First-principles data

cubic CrSBr [F-43m] by r2SCAN+rVV10 => largest principal effective mass of holes 4.78 mₑ, splitting between the top two valence bands at the VBM 0.06 eV, smallest vertical gap to the next band up among states near the conduction band edge 0.42 eV, minimum VB1–VB2 splitting over states near the VBM 0.00 eV